HSE06 run on PrB₃O₆ (praseodymium metaborate) in C2/c, monoclinic, (110) facet, O-terminated, with O and B beneath, from the bulk band edges (remark: 4f levels left out) finished: ionization energy = 8.8 eV
HSE06 run on beta-silicon nitride, B-for-Si substitution neighboring a Si antisite on the N site (remark: B_Si–Si_N can rearrange into a lower defect) finished: net spin moment (charge +2) = 0 μB, net spin moment (charge +1) = 1 μB